Mg3ZnSb2N6 [P21] was studied in r²SCAN+rVV10, where its V/N equals 13.3 A^3/atom. Within r²SCAN+rVV10, Tl2CN2 [I4/mmm] is found to have a net spin moment of 0.00 μB per atom. Ca2SnO4(111) [Pbam, no. 55] was studied in RPBE, where its RPBE adsorption energy of H equals -0.04 eV. Within DFT (r2SCAN), ReCoAlSi [F-43m] is found to have a bulk modulus B_0 of 243 GPa. Fe3Pd8 [C2/m, no. 12] was studied in DFT (r2SCAN), where its energy cost of the most favourable interchange of two atoms of different species equals 0.19 eV. Within DFT (r2SCAN), Cs2Hf2O5 [C2/m, no. 12] is found to have a bulk modulus B_0 of 61 GPa. Within DFT (r2SCAN), γ-TeO2 is found to have a density of 5.57 g/cc, an E_hull (compound itself excluded from the hull) of -64 meV/atom and a cohesive energy of 3.71 eV atom⁻¹. In the lab, TeO2 (P41212) shows a cohesive energy of 3.57 eV per atom (heats of formation). In the lab, TeO2 (paratellurite, P41212) shows a density of 6 g/cm³ (293 K). Within DFT (r2SCAN), Be4BPS4(11-20) [R3m, no. 160] is found to have an ionization energy of 5.38 eV. YFe3GaB [P6/mmm, no. 191] was studied in DFT (r2SCAN), where its modulus of rigidity equals 79 GPa and its Young's modulus equals 196 GPa. Cu2SiO3 [P6/mmm, no. 191] was studied in hybrid DFT (HSE06), where its V/N equals 37.0 A^3/atom. Mo11Re2Ge2 [I4/mmm, no. 139] was studied in DFT (r2SCAN), where its ΔH_f equals 0.01 eV atom⁻¹. Mn11Ta4O21 [P-3c1, no. 165] was studied in r²SCAN+U, where its largest atom-resolved magnetic moment equals 4.21 μ_B, its magnetization equals 0.00 T and its energy by which FM order is favored over the best competing order equals -39 meV per magnetic atom.